Simulation summary

DFT-r2SCAN gives orthorhombic Ba1 Ga4 La1 (space group Immm, orthorhombic) a formation enthalpy of -0.65 eV/atom.
DFT-r2SCAN predicts that rhombohedral dysprosium oxyfluoride has a mean Bader effective charge Q_B of Dy of 2.25 e, a mean Bader effective charge Q_B of O of -1.41 e and a mean Bader effective charge Q_B of F of -0.84 e.
DFT-HSE06 predicts that orthorhombic Br7 Ge2 Na2 Rb1 (space group Imm2, orthorhombic) has a calculated band gap of 1.89 eV.
DFT-r2SCAN predicts that tetragonal Fe1 Li1 P1 (space group P4/nmm, tetragonal) has an electronic density of states at the Fermi level N(E_F) of 0.11 per eV per atom.
r²SCAN+U predicts that triclinic Cr1 O14 P4 V1 (space group P1, triclinic) has an electron effective mass along a of 1.1 mₑ.
DFT-r2SCAN gives rhombohedral B2 Ba3 Pd7 (space group R-3m, rhombohedral) a V/N of 18.7 Å^3/atom.
DFT-r2SCAN gives orthorhombic Ag2 La3 Zn2 (space group Immm, orthorhombic) a ħω_p of 2.79 eV, a Fermi velocity v_F (rms) of 3.17 ×10⁵ m/s, a ρ_0λ product of 22.3 ×10⁻¹⁶ Ω m², a lowest free-carrier plasma energy of 2.34 eV, an ω_p,max of 3.33 eV and a figure of merit ρλ along the optimal transport axis of 16.1 ×10⁻¹⁶ Ω m².
DFT-r2SCAN predicts that tetragonal Ir3 Rh1 Si4 Sr2 (space group P-4m2, tetragonal) has a V/N of 17.6 Å^3/atom.
r²SCAN+rVV10 gives rhombohedral Mg1 Pa3 Rb3 S8 (space group R-3m, rhombohedral) a magnetic moment on the protactinium atom of 1.03 μB.
r²SCAN+rVV10 shifted to the HSE06 gap predicts that trigonal As1 Ba1 In1 (space group P3m1, trigonal) has a long-wavelength refractive index of 3.77, an electronic dielectric constant of 14.2, a refractive index at 589 nm of 3.71, a birefringence in the long-wavelength limit of 0.172, an optical anisotropy Δn (589 nm) of 0.599 and a direct absorption onset at α = 1 μm⁻¹ of 0.93 eV.
DFT-r2SCAN predicts that cubic Ba1 N4 U2 (space group Fd-3m, cubic) has an effective density of states in the valence band at 300 K of 1.1e+21 per cm³, a separation of the two highest valence bands in the VBM spin channel of 0.00 eV and a depth of the opposite-spin valence-band top below the VBM of 1.54 eV.
DFT-r2SCAN predicts that monoclinic indium sulfide (space group C2/m, monoclinic) has an electron effective mass m* of 0.65 mₑ.
DFT-r2SCAN predicts that monoclinic bismuth niobate (space group C2, monoclinic) has an electron effective mass m* of 1.40 mₑ.
r²SCAN+rVV10 predicts that monoclinic Ca3 La1 Sr2 Te6 (space group C2/m, monoclinic) has an elastic constant C44 of 44.3 GPa, an elastic constant C55 of 21.9 GPa, an elastic constant C66 of 19.2 GPa, an elastic constant C15 of 10.7 GPa, an elastic constant C25 of -6.3 GPa and an elastic constant C35 of -4.9 GPa.
DFT-r2SCAN gives tetragonal As2 Co1 Ni1 Sr1 (space group I-4m2, tetragonal) a colour parameter L* of 70, an a* coordinate in CIELAB color space of 8, a b* of 13 and a CIELAB chroma of 15.
DFT-r2SCAN gives MoPt5Zn4 (space group P4/mmm) a real dielectric function ε_1(633 nm) of -9.2 and an Im(ε) at 633 nm of 21.
DFT-r2SCAN gives orthorhombic Am2 Li1 O3 (space group Immm, orthorhombic) a real dielectric function ε_1(633 nm) of 2.3 and an Im(ε) at 633 nm of 3.9.
DFT-r2SCAN predicts that Sc2Ir5ZnB2 (space group P4/mbm) has a 3d-projected electron count per Sc site in the occupied bands of 1.9, a DOS-weighted average of E − E_F over occupied Sc 3d states of -2.97 eV, a 5d-projected electron count per Ir site in the occupied bands of 8.0, a DOS-weighted average of E − E_F over occupied Ir 5d states of -3.42 eV, a 3d-projected electron count per Zn site in the occupied bands of 9.9 and a DOS-weighted average of E − E_F over occupied Zn 3d states of -7.08 eV.
DFT-r2SCAN gives Hf2CoZn (space group P4/mmm) an imaginary dielectric function ε_2 (interband only) at 0.5 eV of 25, an imaginary dielectric function ε_2 (interband only) at 0.75 eV of 14, an imaginary dielectric function ε_2 (interband only) at 1 eV of 18, an imaginary dielectric function ε_2 (interband only) at 1.25 eV of 23, an imaginary dielectric function ε_2 (interband only) at 1.5 eV of 27 and an imaginary dielectric function ε_2 (interband only) at 2 eV of 22.
DFT-r2SCAN gives Tl6Si2O7 (space group P-3) an electron effective mass m* of 0.44 mₑ.
DFT-r2SCAN gives tetragonal Ag1 Ti2 V1 (space group P4/mmm, tetragonal) an unscreened Drude ħω_p of 3.84 eV, a minimum principal-axis bare plasma energy ħω_p,min of 3.79 eV, a ħω of the lowest plasmon of 11.97 eV, a solar absorptance α_s (opaque) of 42 %, a VLT (10 nm film) of 19 % and a width of the energy range where the principal components of Re ε differ in sign of 0.00 eV.
DFT-r2SCAN predicts that orthorhombic Ba6 Mg1 Pd1 (space group Amm2, orthorhombic) has an EFG tensor eigenvalue V_zz for Mg of 1.63 ×10²¹ V/m², a magnesium electric field gradient (EFG) asymmetry parameter of 0.55, a size of the Mg NMR quadrupolar coupling C_Q of 7.83 MHz, a position of the highest-frequency peak in the magnesium NQR spectrum of 2.23 MHz, an EFG tensor eigenvalue V_zz for Pd of 8.46 ×10²¹ V/m² and a palladium electric field gradient (EFG) asymmetry parameter of 0.17.
DFT-r2SCAN gives Gd2PtAl6Si4 (space group R-3m) a 5d-projected electron count per Gd site in the occupied bands of 2.2, a DOS-weighted average of E − E_F over occupied Gd 5d states of -2.98 eV, a 4f-projected electron count per Gd site in the occupied bands of 7.1, a DOS-weighted average of E − E_F over occupied Gd 4f states of -5.74 eV, a 5d-projected electron count per Pt site in the occupied bands of 9.0 and a DOS-weighted average of E − E_F over occupied Pt 5d states of -4.80 eV.
DFT-r2SCAN gives orthorhombic Ba4 Ga3 Pt1 (space group Pmm2, orthorhombic) an elastic constant C11 of 48.2 GPa, an elastic constant C12 of 13.3 GPa, an elastic constant C13 of 21.1 GPa, an elastic constant C22 of 51.5 GPa, an elastic constant C23 of 25.3 GPa and an elastic constant C33 of 34.3 GPa.
DFT-r2SCAN predicts that rhombohedral Rh3 Sr1 (space group R-3m, rhombohedral) has a width of the energy range where the principal components of Re ε differ in sign of 0.00 eV and an average interband ε₂ between 800 and 2500 nm of 60.
DFT-r2SCAN gives tetragonal ordered Hf0.5Zr0.5Pd (space group P4/mmm, tetragonal) an optical reflectivity R at 450 nm of 23 %, an optical reflectivity R at 550 nm of 68 %, an optical reflectivity R at 633 nm of 70 % and an optical reflectivity R at 650 nm of 70 %.
DFT-r2SCAN gives La2Pt2Au3 (space group C2/m) a colour parameter L* of 73, an a* coordinate in CIELAB color space of 0.00, a b* of -2 and a CIELAB chroma of 2.
r²SCAN+rVV10 gives monoclinic Cl6 Cu1 Rh1 Tl1 (space group C2, monoclinic) a magnetic moment of 0.11 μB per atom.
r²SCAN+rVV10 gives C9H3Cl3O3 (space group P212121) an energy above the hull (EAH) of 213 meV/atom, a cohesive energy (E_coh) of 5.28 eV/atom and a mass per unit volume of 1.81 g/cc.
r²SCAN+U gives monoclinic Co5 Cr3 O16 (space group Cm, monoclinic) a magnetization of 0.15 T and a DOS spin polarization at E_F of 100 %.
r²SCAN+rVV10 predicts that tetragonal Ag2 Ba1 Ga1 Te4 (space group I-42m, tetragonal) has an Ag 4d projected DOS at the Fermi level (states/eV per Ag atom) of 0.25, a Ba 5d projected DOS at the Fermi level (states/eV per Ba atom) of 0.10, a Ga 4s projected DOS at the Fermi level (states/eV per Ga atom) of 0.004, a Ga 4p projected DOS at the Fermi level (states/eV per Ga atom) of 0.075, a Te 5s projected DOS at the Fermi level (states/eV per Te atom) of 0.013 and a Te 5p projected DOS at the Fermi level (states/eV per Te atom) of 0.62.
r²SCAN+rVV10 gives orthorhombic Ga1 P1 Se4 (space group P222, orthorhombic) a 4s-projected electron count per Ga site in the occupied bands of 1.0, a centre of gravity of the occupied Ga 4s states with respect to the top of the valence band of -7.00 eV, a 4p-projected electron count per Ga site in the occupied bands of 1.7, a 3p-projected electron count per P site in the occupied bands of 2.9, a 4p-projected electron count per Se site in the occupied bands of 4.3 and a centre of gravity of the occupied Se 4p states with respect to the top of the valence band of -2.39 eV.